We ran rVV10 on rhombohedral Bi₂Se₃ (R3̄m) (-3% [0001] uniaxial strain) and found that its energy relative to the unstrained cell is 3.034 meV/atom and its uniaxial stress, positive in tension is -1.087 GPa.
When In4GaAs4Sb (I-4m2) (+0.75% biaxial strain in the (001) plane) is calculated with PET-OMAD-S (machine-learned potential), the energy relative to the unstrained cell is 0.643 meV/atom and the mean in-plane stress, positive in tension is 0.476 GPa.
We ran DFT (PBEsol) on Cs₂KRbAu₄Se₄ (Imm2) (-1% [100] uniaxial strain) and found that its energy relative to the unstrained cell is 0.394 meV/atom and its uniaxial stress, positive in tension is -0.387 GPa.
We ran WC on Mg₃CdTe₄ (P4̄3m) (-1% [111] uniaxial strain) and found that its energy relative to the unstrained cell is 0.468 meV/atom and its uniaxial stress, positive in tension is -0.440 GPa.
When SnZn₄Se₅ (Imm2) (+1% biaxial strain parallel to (001), zero out-of-plane strain) is calculated with DFT (PBEsol), the energy relative to the unstrained cell is 1.759 meV/atom and the mean in-plane stress, positive in tension is 1.120 GPa.
We ran DFT (PBEsol) on SnGe₆Si (I4̄) (+3% biaxial strain parallel to (001), zero out-of-plane strain) and found that its energy relative to the unstrained cell is 18.93 meV/atom and its mean in-plane stress, positive in tension is 3.980 GPa.
When AlBN₂ (P4̄m2) (under biaxial strain of +1% in the (001) plane) is calculated with DFT (PBEsol), the energy relative to the unstrained cell is 2.393 meV/atom and the mean in-plane stress, positive in tension is 4.935 GPa.
We ran Tersoff (force field) on GeSi₃ (P4̄m2) (under +1.5% shear between [100] and [001]) and found that its energy relative to the unstrained cell is 1.002 meV/atom and its shear stress is 1.049 GPa.
When RbScTe₂ (P6₃/mmc) (under biaxial strain of -0.8% in the (0001) plane) is calculated with DFT (PBEsol), the energy relative to the unstrained cell is 0.829 meV/atom and the mean in-plane stress, positive in tension is -0.512 GPa.
When hexagonal Y₂O₃ (P3̄m1) (under biaxial strain of +2.4% in the (0001) plane) is calculated with DFT (PBEsol), the energy relative to the unstrained cell is 12.97 meV/atom and the mean in-plane stress, positive in tension is 6.405 GPa.
When wurtzite ZnTe (P63mc) (-1.5% uniaxial strain along [11-20]) is calculated with Stillinger-Weber (force field), the energy relative to the unstrained cell is 1.087 meV/atom and the uniaxial stress, positive in tension is -0.810 GPa.
We ran r2SCAN+SOC on BaLaAgS₃ (Cmcm) (uniaxial strain ∥ [001]: +3%, transverse dimensions constant) and found that its energy relative to the unstrained cell is 5.911 meV/atom and its uniaxial stress, positive in tension is 2.282 GPa.
When Fe₂CuAl₃ (P4/mmm) (+0.75% [110] uniaxial strain) is calculated with PET-OMat-S (machine-learned potential), the energy relative to the unstrained cell is 0.484 meV/atom and the uniaxial stress, positive in tension is 1.734 GPa.
When L1₁-ordered PtCu (under biaxial strain of +3% in the (112̄0) plane) is calculated with PET-OMAD-S (machine-learned potential), the energy relative to the unstrained cell is 25.50 meV/atom and the mean in-plane stress, positive in tension is 9.905 GPa.
When Si (C2/m) (+4.5% biaxial strain parallel to (001), zero out-of-plane strain) is calculated with r2SCAN meta-GGA, the energy relative to the unstrained cell is 49.38 meV/atom and the mean in-plane stress, positive in tension is 7.679 GPa.
When stannite Cu₂HgSnS₄ (uniaxial strain ∥ [110]: +2%, transverse dimensions constant) is calculated with vdW-DF, the energy relative to the unstrained cell is 2.458 meV/atom and the uniaxial stress, positive in tension is 1.624 GPa.
We ran PET-MAD-S 1.6 (machine-learned potential) on BaIn₂Ga₂ (I4/mmm) (under biaxial strain of +1.2% in the (110) plane) and found that its energy relative to the unstrained cell is 2.080 meV/atom and its mean in-plane stress, positive in tension is 1.032 GPa.
We ran DFT (PBEsol) on CuSn₂GaO₄ (C2/m) (+1% [001] uniaxial strain) and found that its energy relative to the unstrained cell is 0.733 meV/atom and its uniaxial stress, positive in tension is 1.694 GPa.
We ran r2SCAN+D3(BJ)-ATM on LiAlI₄ (I4̄) (under biaxial strain of -1% in the (100) plane) and found that its energy relative to the unstrained cell is 0.437 meV/atom and its mean in-plane stress, positive in tension is -0.183 GPa.
We ran r2SCAN meta-GGA on Ge7Si3 (R3m) (+2.4% biaxial strain in the (11-20) plane, other dimensions held) and found that its energy relative to the unstrained cell is 15.01 meV/atom and its mean in-plane stress, positive in tension is 4.330 GPa.
When GeSi2 (I-4m2) (-1.2% uniaxial strain along [001]) is calculated with Tersoff (force field), the energy relative to the unstrained cell is 0.952 meV/atom and the uniaxial stress, positive in tension is -1.211 GPa.
When FrLiHgS₂ (I4̄m2) (under +1.5% shear between [110] and [001]) is calculated with DFT (PBEsol), the energy relative to the unstrained cell is 0.269 meV/atom and the shear stress is 0.227 GPa.
We ran SevenNet-0 (machine-learned potential) on CaAl₂O₄ (P2₁/m) (under biaxial strain of -1.6% in the (001) plane) and found that its energy relative to the unstrained cell is 5.976 meV/atom and its mean in-plane stress, positive in tension is -5.709 GPa.
We ran optB88-vdW on WMo₂Se₂Te₄ (P3m1) (under biaxial strain of -2% in the (0001) plane) and found that its energy relative to the unstrained cell is 10.92 meV/atom and its mean in-plane stress, positive in tension is -3.436 GPa.
We ran r2SCAN+rVV10 on 4H-SnS2 (P63mc) (+4.5% biaxial strain in the (0001) plane) and found that its energy relative to the unstrained cell is 41.81 meV/atom and its mean in-plane stress, positive in tension is 6.071 GPa.
We ran DFT (PBEsol) on Ba₂BiSbO₆ (R3̄) (under biaxial strain of -2% in the (0001) plane) and found that its energy relative to the unstrained cell is 8.437 meV/atom and its mean in-plane stress, positive in tension is -4.304 GPa.
When MoN₂ (P6₃/mmc) (uniaxial strain ∥ [11̄00]: +2.4%, transverse dimensions constant) is calculated with PET-OMat-S (machine-learned potential), the energy relative to the unstrained cell is 9.311 meV/atom and the uniaxial stress, positive in tension is 13.37 GPa.
We ran DFT (PBEsol) on Ru₄Al₃In₉ (P1) (under biaxial strain of +1.2% in the (001) plane) and found that its energy relative to the unstrained cell is 2.983 meV/atom and its mean in-plane stress, positive in tension is 1.898 GPa.
We ran rigid-ion Morse (force field) on cuprite Cu₂O (under +1.5% shear between [110] and [001]) and found that its energy relative to the unstrained cell is 0.180 meV/atom and its shear stress is 0.296 GPa.
When LaYO₃ (P3m1) (under biaxial strain of -0.75% in the (0001) plane) is calculated with r2SCAN meta-GGA, the energy relative to the unstrained cell is 1.504 meV/atom and the mean in-plane stress, positive in tension is -2.021 GPa.
When Ag₂BiAsO₆ (C2) (-1.2% [100] uniaxial strain) is calculated with DFT (PBEsol), the energy relative to the unstrained cell is 0.828 meV/atom and the uniaxial stress, positive in tension is -1.564 GPa.
We ran WC on antifluorite Ca₂Si (uniaxial strain ∥ [001]: +4.5%, transverse dimensions constant) and found that its energy relative to the unstrained cell is 15.29 meV/atom and its uniaxial stress, positive in tension is 3.596 GPa.